PET-OMat-S (machine-learned potential) run on orthorhombic V2W3Sn in #65 finished: cell volume per atom = 15.9 Å^3/atom
OFR2 run on orthorhombic ordered Ga0.6Al0.4P0.8Sb0.2 in #44, +1.5% biaxial strain in the (001) plane (remark: doubtful) finished: harmonic mean of the directional hole effective masses = 0.255 m_e
DFT (PBEsol) run on orthorhombic Co4PdFe in #25 finished: crystal density = 9.702 g/cm³, average nearest-neighbor distance = 2.424 Å, cell length a = 2.552 Å, b lattice parameter = 3.470 Å, c lattice constant = 7.693 Å, average distance from the Pd site to its 12 nearest neighbors = 2.595 Å
r2SCAN meta-GGA run on rhombohedral Rb3SbF6 in #146, -2% biaxial strain in the (0001) plane finished: total energy per atom referenced to zero strain = 3.765 meV per atom, avg. in-plane stress (+ = tension) = -1.273 GPa